DFT results

At the PBE+D3(BJ) level, Al2NP [R3m, rhombohedral] (-2% biaxial strain in the (0001) plane) shows an E_strained − E_unstrained of 7.478 meV per atom and a mean in-plane stress σ∥ (positive = tensile) of -4.204 GPa.
According to DFT (PBEsol), wurtzite CdS [P63mc] (+2% biaxial strain in the (10-10) plane) has an E_strained − E_unstrained of 4.560 meV per atom and a mean in-plane stress σ∥ (positive = tensile) of 1.622 GPa.
According to DFT (PBEsol), Ag7Cd [Cmmm, orthorhombic] (-1% biaxial strain in the (010) plane) (remark: doubtful) has an E_strained − E_unstrained of 1.311 meV per atom.
According to DFT (PBE), PbSi7C8 [P3m1, trigonal] (-1% uniaxial strain along [0001]) has an E_strained − E_unstrained of 1.675 meV per atom and a tension-positive uniaxial stress of -4.678 GPa.